DFT results

- tetragonal Au2Zn2In (P4/mbm), neutral antisite Au on the In sublattice, calculated in a cell of 30 atoms: hybrid DFT (HSE06) D(E) averaged from about 0.4 eV below to about 0.4 eV above EF 0.249 states/eV per atom
- tetragonal Nb2Ir9Rh (P4/mmm), neutral Rh vacancy, calculated in a cell of 48 atoms: DFT (PBEsol) D(E) averaged from about 0.4 eV below to about 0.4 eV above EF 0.776 states/eV per atom
- tetragonal Rh2NiAl3 (P4/mmm), neutral Ni vacancy, calculated in a cell of 24 atoms: DFT (PBEsol) D(E) averaged from about 0.4 eV below to about 0.4 eV above EF 0.335 states/eV per atom
- tetragonal Sr2Pt4Zn3In (P-4m2), Tl-on-In substitution, 1 of 4 replaced: rMS-RPBEl D(E) averaged from about 0.4 eV below to about 0.4 eV above EF 0.351 states/eV per atom
- tetragonal Mg4YPt5 (P4/mmm), neutral Pt vacancy (site 1 of 3), calculated in a cell of 40 atoms: DFT (r2SCAN) D(E) averaged from about 0.4 eV below to about 0.4 eV above EF 0.311 states/eV per atom
- Pd5Al3 (Pbam), Cd substituting for Pd (next to 6 Al and 7 Pd), 10% Cd: DFT (PBEsol) D(E) averaged from about 0.4 eV below to about 0.4 eV above EF 0.351 states/eV per atom
- hexagonal PtNi3 (P6_3/mmc): DFT (PBEsol) D(E) averaged from about 0.4 eV below to about 0.4 eV above EF 1.610 states/eV per atom, near-EF spin polarization -57.67 %, max. atomic spin moment ms 0.717 μ_B
- cubic Mg4Rh7As6 (Im-3m), neutral As vacancy, calculated in a cell of 34 atoms: DFT (LDA) D(E) averaged from about 0.4 eV below to about 0.4 eV above EF 0.368 states/eV per atom